Simulation summary

wurtzite AlN in P63mc, Ge on Al's site next to Zn on Al's site, charge -1, spin 1/2, about C1 symmetry, nucleus: N with 3 Al at 1.86 to 1.88 Å and 1 Ge at 1.99 Å, 1.99 Å from the atom with the most spin; HSE06 (remark: this charge is never the stable one); ¹⁴N principal hyperfine coupling constant (smallest in magnitude) 68.4 MHz; intermediate-magnitude principal value of the ¹⁴N hyperfine tensor 68.6 MHz; largest-magnitude principal value of the ¹⁴N hyperfine tensor 87.4 MHz; core-polarization contribution to the ¹⁴N isotropic hyperfine coupling constant -5.12 MHz